Computed values

With DFT (PBEsol), we obtain for Gd2AuAs4 (P-4m2) a theoretical bandgap of 0.0 eV.

Calculations on Ru3Pt (Pmm2) (+1.6% uniaxial strain along [010], other dimensions held) with DFT (PBE) yield a theoretical bandgap of 0.0 eV.